MgGeP2 in I-42d, no. 122 by hybrid DFT (HSE06) → calculated max. energy gap near EF 2.149 eV, calculated energy gap between occupied and unoccupied states 2.149 eV [experiment: MgGeP2 (sphalerite, F-43m): band gap = 2.0 eV]